Relaxed structures from a DFT study of Pt on Ge's site at the 30° Shockley partial in Ge (Fd-3m)

They can include metastable forms and reference structures, such as a clean host or a free molecule. Learned potentials proposed many of the starting structures, and made any amorphous part.

The defect in the dipole's cell (Ge575Pt, charge -1, net moment 1 μB), relaxed in r2SCAN:
576
Lattice="21.4749 -19.7064 0.976 20.3655 19.7064 -0.8394 0 0 16.0607" pbc="T T T"
Ge 12.511 9.429 -0.347
Ge 28.773 10.248 -0.272
Ge 17.223 6.149 -0.168
Ge 26.499 6.956 -0.178
Ge 19.523 9.42 -0.155
Ge 26.473 9.407 -0.194
Ge 14.849 10.248 -0.226
Ge 14.869 12.72 -0.212
Ge 21.947 2.859 -0.05
Ge 17.28 3.69 -0.096
Ge 24.252 3.682 -0.071
Ge 24.191 6.137 -0.132
Ge 19.546 6.961 -0.136
Ge 21.844 10.235 -0.147
Ge 21.849 12.694 -0.121
Ge 17.211 13.527 -0.136
Ge 24.165 13.512 -0.145
Ge 17.264 15.989 -0.06
Ge 24.202 15.97 -0.08
Ge 19.609 16.808 -0.033
Ge 19.75 -0.416 0.087
Ge 15.2 0.406 0.072
Ge 22.05 0.403 0.067
Ge 12.935 -0.43 0.153
Ge 12.97 -2.901 0.287
Ge 26.897 -2.869 0.263
Ge 31.66 -3.599 0.413
Ge 10.747 -6.304 0.463
Ge 31.65 -6.092 0.506
Ge 10.74 -3.897 0.459
Ge 8.41 -7.027 0.587
Ge 6.139 -2.896 0.701
Ge 33.995 -2.678 0.693
Ge 6.201 -0.41 0.875
Ge 3.944 0.426 0.973
Ge 41.279 -0.426 1.114
Ge 38.989 0.411 1.16
Ge 4.231 2.885 1.201
Ge 6.6 3.687 1.279
Pt 34.259 -0.386 1.386
Ge 6.647 6.155 1.365
Ge 34.567 3.741 1.52
Ge 34.581 6.183 1.549
Ge 8.996 6.944 1.575
Ge 11.345 10.285 1.629
Ge 13.711 6.141 1.741
Ge 29.966 7 1.688
Ge 29.946 9.44 1.703
Ge 9.599 -0.654 1.793
Ge 11.435 2.811 1.75
Ge 32.286 2.898 1.783
Ge 13.755 3.674 1.828
Ge 27.673 6.145 1.817
Ge 16.039 6.966 1.822
Ge 16.025 9.432 1.795
Ge 18.356 10.243 1.847
Ge 25.315 10.224 1.822
Ge 25.312 12.675 1.843
Ge 18.46 2.864 1.936
Ge 25.428 2.862 1.937
Ge 20.774 3.68 1.944
Ge 27.725 3.689 1.88
Ge 20.714 6.137 1.882
Ge 23.028 6.953 1.875
Ge 23.002 9.408 1.857
Ge 18.367 12.706 1.873
Ge 20.696 13.52 1.895
Ge 25.565 0.405 2.028
Ge 20.745 15.98 1.967
Ge 23.07 16.805 1.951
Ge 16.289 -0.42 2.133
Ge 23.261 -0.418 2.063
Ge 30.156 -0.386 2.064
Ge 11.748 0.384 2.132
Ge 18.589 0.409 2.091
Ge 18.758 -16.822 2.194
Ge 21.08 -15.988 2.173
Ge 21.136 -13.529 2.25
Ge 21.07 -3.691 2.207
Ge 16.422 -2.876 2.224
Ge 23.384 -2.873 2.211
Ge 16.519 -12.695 2.31
Ge 23.462 -12.71 2.262
Ge 16.523 -10.244 2.335
Ge 23.48 -10.248 2.294
Ge 18.834 -9.422 2.293
Ge 25.809 -9.434 2.339
Ge 18.812 -6.967 2.278
Ge 25.8 -6.969 2.318
Ge 14.173 -6.167 2.348
Ge 21.126 -6.148 2.266
Ge 14.129 -3.713 2.291
Ge 28.096 -3.682 2.311
Ge 28.129 -6.148 2.395
Ge 9.581 -3.011 2.433
Ge 30.418 -2.821 2.367
Ge 30.493 -10.274 2.502
Ge 11.897 -9.465 2.463
Ge 11.882 -7.026 2.482
Ge 32.838 -6.93 2.549
Ge 7.255 -6.22 2.613
Ge 32.357 0.539 2.555
Ge 35.169 -6.082 2.729
Ge 7.276 -3.781 2.653
Ge 35.181 -3.575 2.744
Ge 7.577 0.375 2.798
Ge 37.566 -2.859 2.914
Ge 2.828 -0.429 2.974
Ge 0.544 0.416 3.032
Ge 37.768 -0.392 3.125
Ge 35.502 0.53 3.253
Ge 7.801 2.823 3.268
Ge 35.703 2.962 3.52
Ge 10.176 6.084 3.618
Ge 33.432 7.005 3.578
Ge 10.172 3.586 3.682
Ge 31.117 3.866 3.72
Ge 31.098 6.275 3.708
Ge 12.511 6.947 3.718
Ge 12.512 9.435 3.665
Ge 28.791 10.232 3.74
Ge 17.217 6.143 3.847
Ge 26.51 6.962 3.83
Ge 26.48 9.414 3.819
Ge 14.842 10.273 3.777
Ge 14.851 12.758 3.781
Ge 14.951 2.855 3.881
Ge 28.884 2.882 3.891
Ge 17.273 3.682 3.921
Ge 24.26 3.68 3.939
Ge 24.203 6.136 3.88
Ge 19.541 6.958 3.878
Ge 19.523 9.418 3.856
Ge 21.845 10.235 3.866
Ge 21.856 12.695 3.89
Ge 17.199 13.542 3.874
Ge 24.177 13.513 3.867
Ge 17.244 16.008 3.944
Ge 24.223 15.972 3.928
Ge 28.923 0.411 4.025
Ge 21.955 2.861 3.962
Ge 19.589 16.815 3.984
Ge 19.799 -0.414 4.088
Ge 26.653 -0.417 4.09
Ge 15.076 0.403 4.12
Ge 22.098 0.406 4.067
Ge 22.216 -16.819 4.171
Ge 17.648 -15.957 4.234
Ge 24.556 -15.988 4.193
Ge 17.595 -3.696 4.231
Ge 24.565 -3.695 4.242
Ge 19.898 -2.87 4.203
Ge 12.769 -0.456 4.23
Ge 17.676 -13.507 4.299
Ge 24.618 -13.526 4.273
Ge 19.99 -12.692 4.267
Ge 26.958 -12.714 4.338
Ge 19.997 -10.236 4.298
Ge 22.316 -9.422 4.298
Ge 15.345 -6.975 4.343
Ge 22.295 -6.965 4.283
Ge 17.651 -6.15 4.287
Ge 24.617 -6.153 4.309
Ge 12.972 -2.904 4.308
Ge 26.883 -2.866 4.279
Ge 13.068 -10.27 4.439
Ge 26.987 -10.243 4.361
Ge 15.367 -9.425 4.353
Ge 29.338 -6.942 4.431
Ge 29.326 -9.427 4.481
Ge 10.7 -6.176 4.486
Ge 31.674 -6.074 4.522
Ge 10.684 -3.713 4.49
Ge 31.691 -3.575 4.451
Ge 8.407 -7.026 4.602
Ge 6.184 -2.928 4.705
Ge 34.079 -2.797 4.819
Ge 6.399 -0.46 4.819
Ge 4.098 0.406 4.934
Ge 41.19 -0.418 5.145
Ge 32.283 0.668 5.078
Ge 38.889 0.425 5.203
Ge 4.254 2.876 5.203
Ge 34.444 -0.372 5.288
Ge 6.615 3.679 5.273
Ge 6.657 6.15 5.369
Ge 34.578 3.822 5.534
Ge 34.584 6.245 5.582
Ge 9.002 6.942 5.584
Ge 11.345 10.281 5.644
Ge 32.285 3.025 5.669
Ge 29.944 9.449 5.746
Ge 11.405 2.793 5.779
Ge 13.738 3.656 5.848
Ge 13.701 6.129 5.758
Ge 27.665 6.154 5.839
Ge 16.031 6.962 5.831
Ge 29.958 7.012 5.753
Ge 16.02 9.433 5.796
Ge 25.315 10.221 5.836
Ge 18.466 2.864 5.947
Ge 27.711 3.7 5.887
Ge 20.717 6.137 5.892
Ge 23.031 6.952 5.884
Ge 23.003 9.407 5.869
Ge 18.354 10.241 5.855
Ge 18.369 12.705 5.874
Ge 25.308 12.67 5.863
Ge 20.7 13.521 5.901
Ge 30.241 -0.362 5.989
Ge 25.418 2.865 5.96
Ge 20.777 3.681 5.955
Ge 20.753 15.981 5.968
Ge 23.081 16.807 5.954
Ge 16.327 -0.421 6.098
Ge 23.229 -0.418 6.113
Ge 18.617 0.409 6.072
Ge 25.52 0.41 6.092
Ge 18.748 -16.814 6.224
Ge 21.076 -15.986 6.196
Ge 21.068 -3.689 6.225
Ge 16.426 -2.877 6.23
Ge 23.379 -2.872 6.229
Ge 21.131 -13.526 6.267
Ge 16.532 -12.676 6.325
Ge 23.457 -12.703 6.281
Ge 23.481 -10.241 6.31
Ge 18.839 -9.414 6.311
Ge 18.812 -6.961 6.3
Ge 25.806 -6.96 6.333
Ge 21.125 -6.145 6.285
Ge 14.135 -3.715 6.312
Ge 28.105 -3.662 6.325
Ge 11.577 0.357 6.255
Ge 16.528 -10.229 6.353
Ge 25.812 -9.426 6.357
Ge 11.886 -7.03 6.446
Ge 14.178 -6.169 6.356
Ge 28.137 -6.133 6.407
Ge 30.437 -2.802 6.389
Ge 30.494 -10.277 6.517
Ge 11.898 -9.467 6.452
Ge 32.836 -6.937 6.573
Ge 7.249 -6.227 6.633
Ge 9.55 -3.003 6.582
Ge 7.255 -3.79 6.7
Ge 35.179 -6.136 6.778
Ge 35.21 -3.661 6.85
Ge 2.885 -0.424 6.919
Ge 7.397 0.411 6.918
Ge 37.577 -2.873 6.952
Ge 0.594 0.417 6.987
Ge 37.741 -0.404 7.227
Ge 9.532 -0.65 7.254
Ge 7.765 2.845 7.3
Ge 35.444 0.459 7.383
Ge 35.658 2.923 7.506
Ge 10.167 6.086 7.637
Ge 33.426 7.03 7.611
Ge 10.154 3.592 7.703
Ge 31.153 3.725 7.742
Ge 31.132 6.181 7.729
Ge 12.505 6.943 7.734
Ge 12.513 9.427 7.68
Ge 26.473 9.409 7.836
Ge 14.852 10.243 7.796
Ge 28.774 10.249 7.759
Ge 14.876 12.713 7.808
Ge 14.966 2.854 7.892
Ge 28.869 2.896 7.899
Ge 17.281 3.689 7.931
Ge 17.224 6.149 7.855
Ge 24.191 6.138 7.898
Ge 19.547 6.96 7.89
Ge 26.497 6.96 7.85
Ge 19.524 9.419 7.868
Ge 21.846 10.234 7.879
Ge 21.85 12.693 7.903
Ge 17.217 13.521 7.887
Ge 24.167 13.511 7.882
Ge 24.204 15.969 7.945
Ge 29.055 0.447 7.995
Ge 21.945 2.861 7.98
Ge 24.249 3.684 7.958
Ge 17.275 15.983 7.961
Ge 19.618 16.808 7.995
Ge 19.748 -0.415 8.118
Ge 26.755 -0.409 8.081
Ge 15.201 0.405 8.102
Ge 22.047 0.405 8.098
Ge 22.233 -16.819 8.179
Ge 24.571 -15.991 8.196
Ge 17.586 -3.691 8.249
Ge 19.889 -2.87 8.22
Ge 12.937 -0.43 8.183
Ge 17.614 -15.977 8.257
Ge 17.661 -13.52 8.319
Ge 24.624 -13.529 8.28
Ge 19.979 -12.703 8.285
Ge 26.965 -12.723 8.347
Ge 19.994 -10.244 8.313
Ge 22.314 -9.424 8.315
Ge 22.298 -6.965 8.298
Ge 17.64 -6.147 8.306
Ge 24.621 -6.149 8.324
Ge 24.568 -3.688 8.256
Ge 12.97 -2.902 8.317
Ge 26.89 -2.864 8.294
Ge 26.987 -10.251 8.374
Ge 15.361 -9.425 8.373
Ge 15.334 -6.975 8.363
Ge 29.329 -6.946 8.447
Ge 13.047 -10.235 8.466
Ge 29.324 -9.431 8.495
Ge 10.749 -6.307 8.495
Ge 31.664 -6.086 8.544
Ge 10.742 -3.899 8.491
Ge 31.666 -3.589 8.483
Ge 8.411 -7.026 8.617
Ge 6.141 -2.899 8.727
Ge 34.041 -2.825 8.873
Ge 6.203 -0.412 8.895
Ge 3.947 0.427 8.99
Ge 41.299 -0.427 9.13
Ge 39.018 0.417 9.185
Ge 4.232 2.884 9.23
Ge 6.601 3.686 9.308
Ge 34.268 -0.384 9.391
Ge 6.647 6.153 9.394
Ge 34.567 3.767 9.559
Ge 34.583 6.206 9.591
Ge 8.996 6.94 9.604
Ge 29.956 7.017 9.732
Ge 29.942 9.453 9.743
Ge 11.346 10.271 9.659
Ge 9.598 -0.654 9.82
Ge 11.435 2.81 9.779
Ge 32.262 2.998 9.785
Ge 13.712 6.137 9.769
Ge 16.041 6.958 9.847
Ge 16.03 9.421 9.817
Ge 13.755 3.671 9.857
Ge 27.713 3.701 9.912
Ge 20.713 6.139 9.911
Ge 27.666 6.155 9.851
Ge 23.028 6.955 9.905
Ge 23.001 9.41 9.887
Ge 18.359 10.235 9.872
Ge 25.314 10.225 9.853
Ge 18.375 12.696 9.896
Ge 25.311 12.676 9.873
Ge 20.702 13.516 9.922
Ge 18.46 2.866 9.967
Ge 25.42 2.867 9.969
Ge 20.774 3.682 9.975
Ge 20.754 15.974 9.994
Ge 23.077 16.803 9.979
Ge 23.251 -0.417 10.099
Ge 30.098 -0.39 10.077
Ge 18.589 0.411 10.123
Ge 25.549 0.41 10.067
Ge 18.766 -16.817 10.229
Ge 21.087 -15.987 10.204
Ge 21.066 -3.69 10.237
Ge 23.377 -2.872 10.24
Ge 16.289 -0.418 10.165
Ge 11.747 0.382 10.162
Ge 21.137 -13.528 10.28
Ge 16.525 -12.688 10.346
Ge 23.463 -12.71 10.293
Ge 23.48 -10.248 10.324
Ge 18.835 -9.42 10.324
Ge 18.812 -6.966 10.31
Ge 25.799 -6.969 10.348
Ge 21.124 -6.147 10.297
Ge 14.129 -3.711 10.323
Ge 28.085 -3.679 10.344
Ge 16.422 -2.875 10.255
Ge 16.524 -10.238 10.369
Ge 25.809 -9.433 10.37
Ge 14.173 -6.165 10.381
Ge 28.127 -6.146 10.427
Ge 30.406 -2.822 10.421
Ge 32.254 0.638 10.418
Ge 30.492 -10.28 10.533
Ge 11.896 -9.459 10.506
Ge 11.881 -7.021 10.52
Ge 9.581 -3.011 10.463
Ge 32.842 -6.949 10.587
Ge 7.254 -6.221 10.644
Ge 7.276 -3.781 10.684
Ge 35.193 -6.164 10.783
Ge 7.572 0.373 10.826
Ge 35.236 -3.698 10.856
Ge 37.608 -2.9 10.957
Ge 2.847 -0.43 10.994
Ge 0.57 0.413 11.049
Ge 37.902 -0.441 11.18
Ge 35.644 0.385 11.312
Ge 7.8 2.82 11.298
Ge 35.7 2.87 11.507
Ge 10.175 6.079 11.649
Ge 33.436 6.994 11.627
Ge 10.171 3.582 11.712
Ge 31.096 6.281 11.746
Ge 12.51 6.937 11.748
Ge 12.513 9.421 11.697
Ge 31.109 3.874 11.763
Ge 14.853 10.233 11.811
Ge 28.788 10.235 11.78
Ge 14.876 12.7 11.826
Ge 14.95 2.856 11.912
Ge 28.875 2.888 11.916
Ge 17.217 6.143 11.878
Ge 24.2 6.139 11.913
Ge 19.541 6.958 11.909
Ge 26.507 6.965 11.867
Ge 19.522 9.418 11.888
Ge 26.477 9.417 11.852
Ge 21.844 10.235 11.897
Ge 21.856 12.694 11.922
Ge 17.215 13.51 11.905
Ge 24.177 13.512 11.898
Ge 21.954 2.863 11.995
Ge 17.273 3.682 11.952
Ge 24.258 3.682 11.975
Ge 17.27 15.968 11.989
Ge 24.224 15.972 11.96
Ge 19.607 16.803 12.015
Ge 19.797 -0.412 12.122
Ge 26.65 -0.415 12.122
Ge 22.096 0.407 12.104
Ge 28.919 0.418 12.06
Ge 22.221 -16.821 12.201
Ge 24.559 -15.989 12.223
Ge 19.897 -2.869 12.234
Ge 15.074 0.403 12.151
Ge 17.634 -15.988 12.266
Ge 17.669 -13.53 12.332
Ge 24.618 -13.528 12.303
Ge 19.983 -12.706 12.298
Ge 19.991 -10.247 12.328
Ge 22.311 -9.429 12.329
Ge 22.291 -6.97 12.313
Ge 17.65 -6.151 12.319
Ge 24.612 -6.156 12.339
Ge 17.595 -3.696 12.263
Ge 24.556 -3.697 12.27
Ge 12.97 -2.902 12.339
Ge 26.868 -2.866 12.309
Ge 12.767 -0.455 12.261
Ge 26.958 -12.717 12.368
Ge 26.985 -10.247 12.392
Ge 15.367 -9.426 12.388
Ge 15.345 -6.975 12.376
Ge 13.07 -10.277 12.479
Ge 29.324 -9.433 12.511
Ge 29.334 -6.95 12.46
Ge 10.697 -6.171 12.521
Ge 10.682 -3.709 12.523
Ge 31.688 -3.6 12.488
Ge 8.405 -7.023 12.638
Ge 31.671 -6.094 12.554
Ge 6.184 -2.928 12.736
Ge 34.084 -2.863 12.86
Ge 6.399 -0.46 12.852
Ge 4.097 0.404 12.968
Ge 32.35 0.611 12.989
Ge 41.256 -0.432 13.174
Ge 38.982 0.408 13.232
Ge 4.253 2.874 13.234
Ge 34.501 -0.447 13.311
Ge 6.614 3.676 13.303
Ge 6.655 6.146 13.399
Ge 34.605 3.726 13.564
Ge 34.598 6.176 13.608
Ge 9.001 6.937 13.614
Ge 32.3 2.965 13.669
Ge 11.343 10.27 13.674
Ge 11.403 2.793 13.811
Ge 13.7 6.127 13.791
Ge 29.962 7 13.797
Ge 16.023 9.423 13.839
Ge 29.946 9.441 13.782
Ge 13.737 3.655 13.88
Ge 27.717 3.698 13.924
Ge 20.715 6.139 13.925
Ge 27.666 6.151 13.872
Ge 16.032 6.956 13.869
Ge 23.029 6.954 13.918
Ge 23 9.408 13.902
Ge 18.356 10.236 13.892
Ge 25.312 10.222 13.87
Ge 18.373 12.698 13.918
Ge 25.306 12.671 13.896
Ge 20.702 13.517 13.937
Ge 30.285 -0.374 13.982
Ge 18.464 2.865 13.98
Ge 25.423 2.864 13.993
Ge 20.776 3.682 13.988
Ge 20.756 15.976 14.007
Ge 23.083 16.806 13.988
Ge 16.325 -0.421 14.129
Ge 23.237 -0.418 14.147
Ge 18.614 0.41 14.105
Ge 25.532 0.408 14.131
Ge 21.076 -15.989 14.226
Ge 18.753 -16.826 14.255
Ge 21.131 -13.531 14.298
Ge 23.457 -12.706 14.311
Ge 23.478 -10.245 14.34
Ge 18.835 -9.423 14.342
Ge 18.81 -6.968 14.33
Ge 21.123 -6.149 14.315
Ge 14.134 -3.715 14.343
Ge 21.066 -3.691 14.256
Ge 28.092 -3.668 14.344
Ge 16.426 -2.877 14.261
Ge 23.378 -2.874 14.261
Ge 11.574 0.357 14.286
Ge 16.529 -12.695 14.357
Ge 16.525 -10.244 14.383
Ge 25.809 -9.43 14.387
Ge 25.803 -6.964 14.361
Ge 14.177 -6.169 14.387
Ge 28.133 -6.139 14.435
Ge 30.42 -2.817 14.41
Ge 30.492 -10.284 14.547
Ge 11.897 -9.468 14.484
Ge 11.885 -7.03 14.477
Ge 32.834 -6.952 14.607
Ge 9.548 -3 14.614
Ge 7.246 -6.224 14.667
Ge 7.253 -3.788 14.734
Ge 35.187 -6.179 14.796
Ge 35.209 -3.724 14.886
Ge 37.583 -2.904 14.971
Ge 2.892 -0.425 14.963
Ge 0.603 0.411 15.036
Ge 7.392 0.411 14.954
Ge 37.807 -0.438 15.206
Ge 9.529 -0.648 15.288
Ge 7.764 2.845 15.332
Ge 35.491 0.263 15.481
Ge 35.649 2.787 15.554
Ge 33.435 7.002 15.627
Ge 10.153 3.592 15.735
Ge 10.166 6.087 15.669
Ge 31.191 3.658 15.783
Ge 31.151 6.131 15.755
Ge 12.504 6.944 15.766
Ge 14.965 2.855 15.924
Ge 28.888 2.883 15.926
Ge 29.116 0.437 16.024
Ge 26.795 -0.413 16.109
Ge 22.23 -16.822 16.21
Ge 24.568 -15.995 16.228
Ge 17.586 -16.013 16.284
Ge 17.653 -13.548 16.35
Ge 24.622 -13.533 16.311
Ge 19.972 -12.716 16.316
Ge 19.99 -10.253 16.344
Ge 22.311 -9.429 16.345
Ge 22.298 -6.968 16.328
Ge 17.639 -6.151 16.335
Ge 17.586 -3.694 16.279
Ge 24.572 -3.689 16.285
Ge 19.889 -2.872 16.251
Ge 26.962 -12.729 16.377
Ge 26.983 -10.257 16.404
Ge 15.36 -9.432 16.401
Ge 15.333 -6.981 16.392
Ge 24.622 -6.151 16.354
Ge 13.051 -10.256 16.486
Ge 29.318 -9.44 16.524
Ge 29.322 -6.958 16.474
